Computed values

HISS gives the (100) surface of Au3Ag (I4/mmm) (4.1 Å film) a calculated band gap of 0.00 eV.